formula, symmetry, system, theory, remark, result
tetragonal Lu2Mn2O3Se2, "I4/mmm, No. 139", -, PET-OMat-S (machine-learned potential), not the ground state, Voigt–Reuss–Hill shear modulus 15.88 GPa; VRH Young's modulus 44.79 GPa; c11 181.0 GPa; c12 72.36 GPa; c13 52.47 GPa; c33 88.10 GPa
monoclinic SrPdP6, "C2/m, No. 12", -, PBEsol, -, formation energy from the elements -0.41 eV per atom
Ba2AlO3Br, P4/nmm, -, MACE-MPA-0 (machine-learned potential), without LO-TO splitting, ω_max(Γ) 688 cm⁻¹
cubic MnAu2Sn, "Fm-3m, No. 225", -, OFR2, -, average DOS within approximately ±0.2 eV of the Fermi level 0.284 states/eV per atom; avg. Fermi velocity vF 8.788 10⁵ m/s; spin polarization around the Fermi energy -38.09 %; largest on-site spin moment 4.039 μ_B
triclinic La4Y3AlO12, "P-1, No. 2", -2.4% biaxial strain in the (100) plane, GW (G0W0 from HSE06), -, calculated bandgap 6.83 eV
hexagonal Ti4HfSiN2, "P-6m2, No. 187", -, SevenNet-0 (machine-learned potential), -, Voigt–Reuss–Hill shear modulus 44.76 GPa; VRH Young's modulus 121.3 GPa; c11 216.0 GPa; c12 113.1 GPa; c13 105.8 GPa; c33 180.0 GPa
trigonal ordered MoTiS1.5Te2.5, "P3m1, No. 156", -, r2SCAN, -, average DOS within approximately ±0.4 eV of the Fermi level 0.372 states/eV per atom
orthorhombic EuZn, "Pnma, No. 62", on the lattice of EuAg, PBEsol, -, calculated bandgap 0.00 eV
orthorhombic RuGa2, "Fddd, No. 70", -, SCAN, -, calculated smallest valence-to-conduction band gap at the same k-point 1.262 eV
rhombohedral BaCa2Cu2Ga2, "R-3m, No. 166", -, vdW-DF, doubtful: it relaxed to a cell whose proportions differ from the given one's by over 8%, volume 28.0 Å^3/atom
tetragonal ZrSnSe2S2, "P-4, No. 81", -, vdW-DF-C09, doubtful: it relaxed to a cell whose proportions differ from the given one's by over 8%, volume 27.5 Å^3/atom
orthorhombic Ca2RuO4, "Cmce, No. 64", -, HSE06, -, calculated bandgap 0.00 eV
rock-salt ZnPo, -, -, r2SCAN, -, average DOS within approximately ±0.2 eV of the Fermi level 0.523 states/eV per atom; avg. Fermi velocity vF 7.153 10⁵ m/s; Voigt–Reuss–Hill shear modulus 21.41 GPa; VRH Young's modulus 56.71 GPa; energy relative to zinc blende 271.0 meV per atom; Voigt-Reuss-Hill Poisson ratio ν_VRH 0.324
tetragonal Sc5Co4Pb, "P4/mmm, No. 123", -, PBEsol, without LO-TO splitting, ω_max(Γ) 309 cm⁻¹
NiCo3Ge3Si, R3, -2.4% biaxial strain in the (10-10) plane, r²SCAN+rVV10, -, volume 11.3 Å^3/atom
BeHg4S5, R3m, -, HSE06, -, calculated smallest valence-to-conduction band gap at the same k-point 0.832 eV